Computed values

Q: What does G0W0@HSE06 with spin-orbit coupling give for Ge3Te4 (R-3m)?
A: The inversion energy by G0W0 (negative if inverted) is -0.38 eV and the margin of the class by G0W0 is 0.38 eV.

Task: estimate the G0W0@HSE06 with spin-orbit coupling result for anti-K2NiF4-type Ca4Bi2O.
Answer: inversion energy by G0W0 (negative if inverted) 1.87 eV and margin of the class by G0W0 1.87 eV